First-principles data

r2SCAN run on tetragonal Ag₁₆Ga₈AlB₇Se₃₂ [I-4, No. 82], (101) face finished: surface energy per unit area = 0.4 J/m²